First-principles data

Compound	Symmetry	Method	Stiffness matrix element C33 [GPa]	Stiffness matrix element C44 [GPa]	ν (Hill average)	Longitudinal wave velocity of the polycrystalline aggregate [km s⁻¹]	Polycrystalline transverse sound velocity [km s⁻¹]	Elastic-constant Debye temperature T_D [K]
Ni4Zn3	I4/mmm	r2SCAN meta-GGA	187.3	86.83	0.333	5.189	2.598	383.4
Ir7 V1	P-6m2	r2SCAN meta-GGA	685.8	117.7	0.297	5.335	2.866	395.1